## PtSr2Ge3 (Pmm2, no. 25)
DFT (r2SCAN) results
bulk modulus K: 61 GPa

## HgSiS3 (Pnma, no. 62)
hybrid DFT (HSE06) results
calculated minimum vertical gap between the valence and conduction bands: 2.93 eV
calculated fundamental gap including spin–orbit effects: 2.94 eV

## CsRbSiTe3 (P-1)
r2SCAN+rVV10 results
bulk modulus K: 13 GPa

## BiRhO3 (I4/m)
DFT (r2SCAN) results
net magnetization: 0.00 μB/atom

## In2Th9As8 (R-3m, no. 166)
DFT (r2SCAN) results
V/N: 27.4 Å^3/atom

## GaTeI (P21/c, no. 14), (100) surface
r2SCAN+D4 results
surface energy: 0.10 J m⁻²

## Hf2BN (R3m)
DFT (r2SCAN) results
bulk modulus K: 226 GPa

## AgAu2ScGa2O6 (C2/m)
G0W0 with spin-orbit coupling results
calculated bandgap energy: 2.18 eV

## La3InTe2 (Immm), (103) surface
r2SCAN+rVV10 results
surface energy: 0.69 J m⁻²

## NiErGe3 (Cmmm, no. 65), (131) surface
RPBE results
RPBE ΔE_ads(*H): -0.04 eV
RPBE adsorption energy of CH3: 0.77 eV
H adsorption energy minus CH3 adsorption energy (RPBE): -0.81 eV

## Ca3Hf5O3N5 (P4/mmm)
DFT (r2SCAN) results
V/N: 12.2 Å^3/atom

## ordered CdTe0.5Se0.5 (P-4m2, no. 115), (112) surface
HSE06, as a correction to r2SCAN+rVV10 results
E_vac − E_VBM (HSE06): 5.88 eV
HSE06 electron affinity of the most stable surface: 4.45 eV